Calculated properties

NaY2CuS4 (Cmcm); GGA-PBEsol; conduction-band effective mass 0.78 m_0
TiMoCoAl (Pmmm), +3% biaxial strain in the (010) plane; EAM (force field) (remark: doubtful: it relaxed to a cell whose proportions differ from the given one's by over 8%); energy difference ΔE with respect to the unstrained lattice 16.90 meV per atom; mean in-plane stress σ∥ (positive = tensile) 5.527 GPa